Computed values

DFT (r2SCAN) run on cubic BAs (boron arsenide) in F-43m, sheared along [11-2] on the (111) plane with hydrostatic pressure held at 4 GPa, remaining stresses relaxed, stress and strain referenced to the hydrostatically compressed crystal finished: separation of the boron–arsenic neighbours most extended by the load when sheared to 38.5% strain = 2.169 Å, separation of the boron–arsenic neighbours most extended by the load when sheared to 42% strain = 2.187 Å, separation of the boron–arsenic neighbours most extended by the load when sheared to 45.5% strain = 2.205 Å, separation of the boron–arsenic neighbours most extended by the load when sheared to 49% strain = 2.226 Å, separation of the boron–arsenic neighbours most extended by the load when sheared to 52.5% strain = 2.249 Å, separation of the boron–arsenic neighbours most extended by the load when sheared to 56% strain = 2.278 Å